Simulation summary

Formula & Case & Theory & Remark & Switching barrier [meV per formula unit] & Energy of the reversed state relative to the start, with the dopants left in place [meV per formula unit] & Spontaneous polarization (half the charge switched along c) [μC/cm²] & Spontaneous polarization (normal to the film) [μC/cm²] \\
\hline
polar Pca2₁ Hf0.5Zr0.5O2 containing Sc on 6.25% of cation sites together with compensating O-site vacancies on 1.56% of O sites & (111) film with εxx = εyy = 0% in the film plane, one Hf15Zr15Sc2O63 SQS supercell, homogeneous reversal via space group Pbcm, O atoms traversing the cation planes & r2SCAN+rVV10 & not checked against measurements & 151.4 & 2.6 & 66.8 & 38.9 \\